Simulation summary

| Compound | Case | Theory | Result |
|---|---|---|---|
| solid Ga(PEt3)Cl3 | molecular crystal, space group P21/c, 4 formula units per primitive cell | rev-vdW-DF2 | average Ga–Cl bond length 2.207 angstrom; average Ga–P bond length 2.360 angstrom; shortest intermolecular Cl···H distance 2.66 angstrom; shortest nonbonded C...C distance between molecules 3.41 angstrom; shortest intermolecular C···H distance 2.85 angstrom; shortest intermolecular Ga···C distance 4.29 angstrom |
| solid Ga(C8H14NO)Cl2 (C8H14NO has SMILES CC([O-])=CC(C)=NC(C)C) | molecular crystal, space group P21/c, 4 formula units per primitive cell | rev-vdW-DF2 | average Ga–Cl bond length 2.188 angstrom; average Ga–O bond length 1.877 angstrom; average Ga–N bond length 1.928 angstrom; shortest intermolecular Cl···H distance 2.83 angstrom; shortest nonbonded H...H distance between molecules 2.33 angstrom; shortest intermolecular O···H distance 2.66 angstrom |
| solid Ga(dmae)2Cl | molecular crystal, space group Pna21, 4 formula units per primitive cell, an ordered model of a disordered crystal | rev-vdW-DF2 | average Ga–Cl bond length 2.282 angstrom; average Ga–O bond length 1.871 angstrom; average Ga–N bond length 2.159 angstrom; shortest nonbonded H...H distance between molecules 2.04 angstrom; shortest intermolecular O···H distance 2.38 angstrom; shortest intermolecular Cl···H distance 2.76 angstrom |
| solid Ga(C3H9Sb)Cl3 (C3H9Sb has SMILES [CH3][Sb]([CH3])[CH3]) | molecular crystal, space group Pnma, 4 formula units per primitive cell | rev-vdW-DF2 | average Ga–Cl bond length 2.209 angstrom; average Ga–Sb bond length 2.641 angstrom; shortest intermolecular Sb···Cl distance 3.80 angstrom; shortest intermolecular Cl···H distance 2.79 angstrom; shortest intermolecular Cl···C distance 3.58 angstrom; shortest intermolecular Ga···Cl distance 3.96 angstrom |
| solid Ga2(C11H24Te2)Cl6 (C11H24Te2 has SMILES CC(C)(C)[Te]CCC[Te]C(C)(C)C) | molecular crystal, space group P-1, 2 formula units per primitive cell | rev-vdW-DF2 | average Ga–Cl bond length 2.199 angstrom; average Ga–Te bond length 2.662 angstrom; shortest intermolecular Cl···H distance 2.74 angstrom; shortest nonbonded C...C distance between molecules 3.34 angstrom; shortest nonbonded H...H distance between molecules 2.21 angstrom; shortest intermolecular Ga···Cl distance 4.02 angstrom |